r2SCAN with HSE06 band edges predicts that LiH in Fm-3m has a p type limit above valence band of 1.98 eV and a n type limit below conduction band of -0.06 eV.
HSE gives Mo2Sb2O11 in R-3m a calculated layer band gap of 3.84 eV.
r2SCAN with HSE06 band edges gives As on P's site in β-CdP2 in P43212 (site 8b at 0.19 0.71 0.43, in the growth that favours it most) a formation energy with Fermi level in mid gap of 0.12 eV.
HSE gives F on S's site next to N on S's site in 2H-MoS2 in P63/mmc (remark: shallow levels aren't counted) a highest stable charge of 0 e and a lowest stable charge of -1 e.